## AlF3, recoiling F atom, α-AlF3 structure, bonded to 2 Al, 176-atom cell at 0 K, kicked about 3° off [0001], 54° from pointing at a bonded neighbour, on a line that passes 0.8 Å from the F atom 4.1 Å ahead, one trajectory after a recoil of 15.7 eV
HSE06 on r²SCAN geometries results
remark: not checked against measurements
maximum potential energy along the trajectory relative to the perfect crystal: 11.90 eV

## reaction Mo(C6H6)(CO)3* + O* → Mo(cyclo[CCHCHCHCHCH])(CO)3* + OH* on Mo(110) precovered with 9.1 O per nm², 1.75 nm² surface supercell
rev-vdW-DF2 results
remark: the barrier may be far too high, as the path may not begin at the reactant's lowest pose
C-H bond length in the transition state (breaking bond): 1.51 Å
length of the forming H-O bond in the transition state: 1.22 Å
modulus of the imaginary harmonic frequency of the transition structure on a rigid slab: 1467 1/cm
net Bader charge of the adsorbate at the transition state: -2.60 e
zero-point energy correction to the forward activation energy: -0.17 eV

## cubic NaCl (sodium chloride) (Fm-3m, cubic), cleavage on the (210) plane, for a stepped cleave in a cell measuring 5.60 by 12.52 Å
r²SCAN+rVV10 on r²SCAN geometries results
remark: not checked against measurements
relaxed cleavage energy (sum over both faces, most stable structure found in r2SCAN): 0.761 J/m2

## Ni(CH3N(CH2)CH2CH2N(CH3)CH3) adsorbed at the (10-11) face of Ni2Al3 with Al termination
rev-vdW-DF2 results
q_Bader(ads): -2.50 e
ΔWF on adsorption, 1.21 nm² per adsorbate: -1.20 eV
highest harmonic vibrational frequency of the adsorbate: 3034 1/cm

## single W adatom at a close-packed step of Ir(100)
PBEsol results
remark: the same calculation in r2SCAN+rVV10 missed its lab check on metal adatoms; the adatom is metastable, as it's lower once it enters or rearranges the surface
E_ads(step foot) relative to the gas-phase atom (negative = exothermic): -9.178 eV

## amorphous 2:1:2 indium-gallium-zinc oxide, O atom (bonded to 4 In; 3.81 Å from the defect) at an O vacancy holding one H (charge +1; as H on metal; the missing O was bonded to 1 In, 1 Ga and 1 Zn; nearest metals Ga at 1.9 Å, Zn at 2.2 Å, Zn at 2.7 Å, In at 3.0 Å and Ga at 3.7 Å)
r2SCAN results
remark: such values missed their lab check; a learned potential made the glass
¹⁷O quadrupole coupling C_Q (eQV_zz/h): -3.14 MHz
quadrupole asymmetry parameter η: 0.31

## Be on Ru's site in amorphous Ru72B28, mean over sites
r2SCAN results
remark: not checked against measurements; a learned potential made the glass
substitutional formation energy referenced to bulk Be and bulk Ru: -0.57 eV

## bare ruthenium (0001) substrate, band of the rock of CH2 bonded to N and Ru (mixed with the twist of CH2 bonded to N and Ru; one mode per cell) at the reacting site after the step NMe2* → MeN=CH2* + H* (earlier: NMe2 is adsorbed alone), 1.0 nm² supercell
r²SCAN+rVV10 results
remark: not checked against measurements; the product may have lower forms
infrared band strength per cell for out-of-plane polarisation: 0.0 km/mol

## amorphous In-Zn-O with In:Zn = 1:5, O atom (bonded to 2 In and 2 Zn at 2.00 to 2.21 Å), melt-quench model no. 5, without defects
HSE06 on r²SCAN geometries results
remark: such values missed their lab check; a learned potential made the glass
¹⁷O quadrupole coupling C_Q (eQV_zz/h): 2.42 MHz

## the reactant complex of the gas-phase reaction RuCp2 + Si(OH)(OSiH3)3 → RuCp(OH) + Si(OSiH3)3(cyclo[CHCHCHCHCH]), singlet; second reactant: a molecular model of a lone silanol; surface modeled: silica
ωB97M-V//ωB97X-D3(BJ) results
remark: not checked against measurements
enthalpy change from the free reactants at 298 K: -43.5 kJ/mol

## amorphous hydrogenated silicon carbonitride (a-SiCN:H) containing 21 at.% hydrogen (Si46N32C26H28 model), reaction Si-C + HCl → Si-Cl + H-C of one molecule with one Si-C bond, at one 1.96 Å bond picked for a low transition state and as typical, with the attacked Si bonded to 2 N and 2 C, and the leaving C to 1 H and 3 Si at angles of 106°, 114° and 120° to the bond
rev-vdW-DF2 on r²SCAN+rVV10 geometries results
remark: the same calculation in r2SCAN+rVV10 missed its lab check on reaction energies; the glass is a bond-switching model; this glass's gap and easiest reactions may be those of defects
E(product) − E(empty glass) − E(free molecule): -1.01 eV

## amorphous Ga-Zn-O with Ga:Zn = 5:1, Ga atom (bonded to 5 O; to 6 O without the defect; 3.35 Å from the defect) at an O vacancy (charge 0; the missing O was bonded to 3 Ga; nearest metals Ga at 1.5 Å, Ga at 1.5 Å, Ga at 2.0 Å, Ga at 3.2 Å and Zn at 3.3 Å)
r2SCAN results
remark: not checked against measurements; a learned potential made the glass; with the core hole its sign may differ
Ga 1s binding energy shift in the initial-state approximation, relative to the Ga mean in the pristine film: -0.50 eV
Ga 1s BE shift (initial state only, same atom, defective minus pristine): -0.16 eV